Computed values

Q: What does r²SCAN+rVV10 give for CF on the bare ruthenium (0001) surface (0.99 intact molecules per nm²) (remark: this method missed its lab check)?
A: The Ead (negative values indicate attraction to the surface) is -5.52 eV.

Q: What does HSE06-D3//r²SCAN+rVV10 give for O3 precursor or reactant on a fluorinated monoclinic HfO2(-111) surface with 18.3 fluorine atoms per nm² (0.76 intact molecules per nm²) (remark: not checked against measurements; the surface is metastable, as it has a lower form)?
A: The Ead (negative values indicate attraction to the surface) is -0.30 eV.

Q: What does HSE06-D3//r²SCAN+rVV10 give for InMe3 adsorbed on β-Si3N4(0001) with 6.0 NH2 and 6.0 NH per nm² (coverage 0.67 per nm², intact) (remark: not checked against measurements)?
A: The Ead (negative values indicate attraction to the surface) is -1.15 eV.

Q: What does rev-vdW-DF2//r²SCAN+rVV10 give for HCl adsorbed on Si-CH3-terminated a-SiO2 (4.1 Si-CH3 nm⁻²) (0.69 intact molecules per nm²) (remark: not checked against measurements; one small patch, and a learned potential made the glass)?
A: The Ead (negative values indicate attraction to the surface) is -0.36 eV.

Q: What does ωB97M-V//r²SCAN+rVV10 give for octafluorocyclobutane adsorbed on Si(100)-(2×1), with one Cl on each dimer atom (0.85 intact molecules per nm²) (remark: not checked against measurements)?
A: The Ead (negative values indicate attraction to the surface) is -0.25 eV.

Task: estimate the RPBE//rev-vdW-DF2 result for Mo((CH3)3CN)2(N(CH3)2)2 adsorbed on Si-terminated tetragonal MoSi2(112) precovered with 15.7 Si per nm² (1.65 nm² cell) (remark: the same calculation in rev-vdW-DF2 missed its lab check on clean surfaces; the surface itself rearranges; the layer rearranges into a lower form than its reference; the search may have missed a lower arrangement of the layer; the layer is metastable).
Answer: adsorption energy, with more negative values meaning stronger binding -0.37 eV

Task: estimate the rev-vdW-DF2//r²SCAN+rVV10 result for graphene-adsorbed MoO2Cl2 (free-standing sheet, no substrate) (0.77 intact molecules per nm²) (remark: not checked against measurements).
Answer: Ead (negative values indicate attraction to the surface) -0.36 eV

Task: estimate the r²SCAN+rVV10//rev-vdW-DF2 result for atomic F adsorbed on Mo(110) precovered with 8.0 N per nm² (1.12 nm² cell) (remark: the same calculation in rev-vdW-DF2 missed its lab check on clean surfaces).
Answer: adsorption energy, with more negative values meaning stronger binding -4.60 eV and shift in adsorption energy vs. the clean surface (positive if weaker) 0.54 eV

Task: estimate the HSE06-D3//r²SCAN+rVV10 result for B(NMe2)3 adsorbed on hydroxylated α-Al2O3(0001), with 15.3 bridging OH per nm² (0.73 intact molecules per nm²) (remark: not checked against measurements).
Answer: Ead (negative values indicate attraction to the surface) -0.81 eV

Q: What does r²SCAN+rVV10 give for octafluorocyclobutane adsorbed on Si0.5Ge0.5(100), with OH on each dimer's Si and H on its Ge, on alternate sides of the row (0.82 intact molecules per nm²) (remark: not checked against measurements; one random arrangement of the alloy)?
A: The Ead (negative values indicate attraction to the surface) is -0.45 eV.

Q: What does r²SCAN+rVV10 give for AlMe2Cl adsorbed on Co(0001), with a full layer of H in fcc hollows (1.19 intact molecules per nm²) (remark: not checked against measurements; counts from the monomer, though the vapour can be largely dimers)?
A: The Ead (negative values indicate attraction to the surface) is -0.59 eV.

Task: estimate the rev-vdW-DF2//r²SCAN+rVV10 result for SiH4 adsorbed on AlN(10-10), with one NH2 on each top Al and one H on each top N (coverage 1.08 per nm², intact) (remark: not checked against measurements).
Answer: Ead (negative values indicate attraction to the surface) -0.20 eV